formula	symmetry	functional	result
BaNi2P2O8	R-3	r2SCAN+U	elastic constant (C15) 2.4 GPa
AuRbI6	P-1	r2SCAN+rVV10	elastic constant (C45) 3.5 GPa; elastic constant (C46) -0.3 GPa; elastic constant (C56) 2.9 GPa
Hf3CeO8	P-1	DFT (r2SCAN)	elastic constant (C24) 29.7 GPa; elastic constant (C25) -6.6 GPa; elastic constant (C26) -16.7 GPa; elastic constant (C34) 16.4 GPa; elastic constant (C35) 14.6 GPa; elastic constant (C36) -40.3 GPa
AuAgLaSr	Amm2	DFT (r2SCAN)	elastic constant (C44) 14.1 GPa; elastic constant (C55) 20.0 GPa; elastic constant (C66) 20.1 GPa
TiCeGe	I4/mmm	DFT (r2SCAN)	elastic constant (C11) 125 GPa; elastic constant (C12) 57.4 GPa; elastic constant (C13) 40.8 GPa; elastic constant (C33) 131 GPa; elastic constant (C44) 45.1 GPa; elastic constant (C66) 81.1 GPa
Mo4Fe3	P6/mmm	DFT (r2SCAN)	elastic constant (C11) 341 GPa; elastic constant (C12) 217 GPa; elastic constant (C13) 108 GPa; elastic constant (C33) 411 GPa; elastic constant (C44) 78.8 GPa
Pb2Rh3S2	R-3m	DFT (r2SCAN)	elastic constant (C11) 169 GPa; elastic constant (C12) 76.0 GPa; elastic constant (C13) 60.6 GPa; elastic constant (C33) 136 GPa; elastic constant (C44) 44.4 GPa; elastic constant (C14) -3.8 GPa
RhNdSi2	Cmcm	DFT (r2SCAN)	elastic constant (C11) 184 GPa; elastic constant (C12) 85.9 GPa; elastic constant (C13) 84.0 GPa; elastic constant (C22) 224 GPa; elastic constant (C23) 106 GPa; elastic constant (C33) 191 GPa
Ni2Mg3Y4	P2/m	DFT (r2SCAN)	elastic constant (C46) 0.3 GPa
Fe2Hf3Si3	Cmcm	DFT (r2SCAN)	elastic constant (C44) 93.8 GPa; elastic constant (C55) 115 GPa; elastic constant (C66) 134 GPa
InRhCa	Pnma	DFT (r2SCAN)	elastic constant (C44) 33.8 GPa; elastic constant (C55) 25.2 GPa; elastic constant (C66) 25.2 GPa
MnScB4	Pbam	DFT (r2SCAN)	elastic constant (C44) 192 GPa; elastic constant (C55) 193 GPa; elastic constant (C66) 254 GPa
Y3Mg3PdCuGa	P-6	DFT (r2SCAN)	elastic constant (C11) 91.1 GPa; elastic constant (C12) 43.5 GPa; elastic constant (C13) 62.1 GPa; elastic constant (C33) 85.4 GPa; elastic constant (C44) 44.4 GPa
FeSrF6	P-1	r2SCAN+U	elastic constant (C44) 33.9 GPa; elastic constant (C55) 31.2 GPa; elastic constant (C66) 24.5 GPa; elastic constant (C14) 18.7 GPa; elastic constant (C15) -11.6 GPa; elastic constant (C16) -9.0 GPa
Zn2PtLa8	C2/m	DFT (r2SCAN)	elastic constant (C44) 16.4 GPa; elastic constant (C55) 8.3 GPa; elastic constant (C66) 21.3 GPa; elastic constant (C15) 2.4 GPa; elastic constant (C25) -4.4 GPa; elastic constant (C35) 0.0 GPa
CdP2	P21/c	DFT (r2SCAN)	elastic constant (C11) 100 GPa; elastic constant (C12) 50.1 GPa; elastic constant (C13) 45.1 GPa; elastic constant (C22) 94.0 GPa; elastic constant (C23) 25.8 GPa; elastic constant (C33) 106 GPa